Simulation summary

| compound | symmetry | case | functional | result |
|---|---|---|---|---|
| Ag2CuSn | P2_1/m | (1 0 0) facet, 14.6 Å film | PBE | DOS near E_F (about ±0.2 eV) 0.284 states/eV per atom |
| ZnGeN2 | R3m | (11-20) facet, 6.4 Å film | PBE | mean distance to the closest neighbouring atom 1.856 angstrom; film thickness t from the outermost nuclear positions 5.364 angstrom; shortest interatomic distance d_min 1.761 angstrom |